Calculated properties

crystal  symmetry  case  functional  remark  result  experiment
orthorhombic MoS8Sn2W  #25  Sb_Sn defect (site 1 of 2), 1 in 4  PET-OMat-S (machine-learned potential)  doubtful: it includes the strain energy of another functional's geometry  energy of substitution 0.34 eV  -
tetragonal CHfNZr  #123  V_N⁰ defect, 32-atom cell, from the pure elements  optB86b-vdW  doubtful: it includes the strain energy of another functional's geometry  defect formation energy 4.08 eV  -
Ti  Fm-3m  (110) surface, 18.6 Å film  GGA-PBE  doubtful: it includes the strain energy of another functional's geometry  surface formation energy 1.86 J/m^2  Ti (phase not stated): mean surface energy = 1.7 J/m² (high temperature, printed temperature unit doubtful)
monoclinic Al8Ti3  #12  -  PET-OMat-S (machine-learned potential)  -  bulk modulus B 103 GPa  -